Simulation summary

With PBEsol on HSE06 geometries, we obtain for O on C's site next to Ti on Si's site in 4H-SiC (P63mc) (4H polytype, charge +1, spin 1/2, on the hexagonal site of C and the quasi-cubic site of Si, about Cs symmetry, nucleus: C with 3 Si at 1.83 to 1.85 Å and 1 Ti at 2.00 Å, 2.0 Å from the atom with the most spin, mean of 2 alike) a ¹³C isotropic hyperfine parameter a_iso of -8.22 MHz, a ¹³C anisotropic hyperfine parameter b (A∥ = a + 2b) of 0.58 MHz and a Voronoi spin population of the atom of 0.001 electrons.